DFT results

Formula	Space group	Functional	Result
Ti3WO8	P2	r²SCAN	avg. distance from W to its 6 NNs 1.980 Å; avg. distance from Ti to its 6 NNs 1.993 Å
monoclinic NbMoW₄CN₅	Pm	r²SCAN	avg. distance from W to its 6 NNs 2.185 Å; avg. distance from Mo to its 6 NNs 2.211 Å